Calculated properties

gaseous zinc dichloride (ZnCl2), Cl atom (bonded to Zn; one of 2 alike), free gas-phase molecule by r²SCAN+rVV10 -> interatomic distance between bonded Cl and Zn atoms 2.05 Å